With r2SCAN, we obtain for a (101) slab of PtAl4Ge (about 14 Å thick, orientation given in the ordered crystal's axes, with thallium in place of the outermost aluminum) a density of states N(E) averaged over approximately EF ± 0.2 eV of 0.203 states/eV per atom.
With PBEsol, we obtain for the Ag3ZnIn8(111) surface (Pm-3m, #221) (t_film = 11.3 Å) (remark: doubtful) a density of states N(E) averaged over approximately EF ± 0.2 eV of 0.429 states/eV per atom.
Calculations on the V5Ga3(100) surface (I-4m2, #119) (t_film = 3.6 Å) with PBEsol yield a density of states N(E) averaged over approximately EF ± 0.2 eV of 1.010 states/eV per atom.
Calculations on Nb4InC2Bi (P-6m2, #187) with HSE06 yield a density of states N(E) averaged over approximately EF ± 0.2 eV of 0.351 states/eV per atom.
With r2SCAN, we obtain for the Y3Se2(10-11) surface (R-3c, #167) (t_film = 14.2 Å) a density of states N(E) averaged over approximately EF ± 0.2 eV of 0.671 states/eV per atom.
With vdW-DF-C09, we obtain for the Ir3Co(100) surface (Imm2, #44) (t_film = 6.7 Å) a density of states N(E) averaged over approximately EF ± 0.2 eV of 1.634 states/eV per atom, a spin polarization near EF of -10.70 % and a maximum atom-resolved spin moment of 1.661 Bohr magnetons.
With HSE12s, we obtain for the GdAu2Si2(100) surface (I4/mmm, #139) (t_film = 8.5 Å) a density of states N(E) averaged over approximately EF ± 0.2 eV of 0.382 states/eV per atom, a spin polarization near EF of 31.09 % and a maximum atom-resolved spin moment of 7.255 Bohr magnetons.
With optPBE-vdW, we obtain for a (001) slab of Ir2In5 (≈11 Å thick, In → La substitution at the outermost In sites) a density of states N(E) averaged over approximately EF ± 0.2 eV of 0.412 states/eV per atom.
With HISS, we obtain for the CaAg4Zn2(100) surface (I4/mmm, #139) (t_film = 10.4 Å) (remark: doubtful) a density of states N(E) averaged over approximately EF ± 0.2 eV of 0.364 states/eV per atom.
With PBEsol, we obtain for a (001) slab of V2W5 (t_film ≈ 14 Å, surface ∥ parent {310}_cubic, outermost W → Ta) a density of states N(E) averaged over approximately EF ± 0.2 eV of 0.758 states/eV per atom.
Calculations on Hf4InC2As (P-6m2, #187) with PBEsol yield a density of states N(E) averaged over approximately EF ± 0.2 eV of 0.398 states/eV per atom, a GH of 98.03 GPa, a VRH Young's modulus of 242.6 GPa, a C11 of 273.8 GPa, a C12 of 84.89 GPa and a C13 of 98.66 GPa.
With HSE06, we obtain for the La2YNi2B2N3(100) surface (I4/mmm, #139) (t_film = 7.3 Å) a density of states N(E) averaged over approximately EF ± 0.2 eV of 0.338 states/eV per atom.
Calculations on the Mg4AgCu(100) surface (I422, #97) (t_film = 16.2 Å) with r2SCAN+rVV10 yield a density of states N(E) averaged over approximately EF ± 0.2 eV of 0.375 states/eV per atom.
Calculations on the (10-10) surface of Ti3Co2Ga3 (P-62m) (5.7 Å film) with r2SCAN yield a density of states N(E) averaged over approximately EF ± 0.2 eV of 0.697 states/eV per atom.
With r2SCAN, we obtain for the V5Ru2(100) surface (C2/m, #12) (t_film = 4.6 Å) a density of states N(E) averaged over approximately EF ± 0.2 eV of 1.409 states/eV per atom.
With EV93, we obtain for the La2Cu2Ga(100) surface (Immm, #71) (t_film = 8.6 Å) a density of states N(E) averaged over approximately EF ± 0.2 eV of 0.871 states/eV per atom.